First-principles data

crystal	symmetry	theory	result
tetragonal AgPd4Y5	P4/mmm	r²SCAN	avg. Im ε_inter for λ from 800 to 2500 nm 10
cubic RuMn2V	F-43m	r²SCAN	vanadium 3d density of states at the Fermi energy per eV per vanadium atom 0.92; manganese 3d density of states at the Fermi energy per eV per manganese atom 0.67; ruthenium 4d density of states at the Fermi energy per eV per ruthenium atom 0.66
orthorhombic Bi2SnMg6	Immm	r²SCAN+rVV10	tin 5s density of states at the Fermi energy per eV per tin atom 0.076; tin 5p density of states at the Fermi energy per eV per tin atom 0.19; bismuth 6s density of states at the Fermi energy per eV per bismuth atom 0.062; bismuth 6p density of states at the Fermi energy per eV per bismuth atom 0.16
trigonal AgRuBa6	P-31c	r²SCAN	magnetic moment 0.1 μB per atom